The (11-20) surface of Hf2VCN2 [P3m1] (9.4 Å film) was studied in r2SCAN, where its work function equals 3.27 eV.

BaPt2As2 [I4/mmm] was studied in r2SCAN, where its density of states within about 0.4 eV of the Fermi level equals 0.434 states/eV per atom.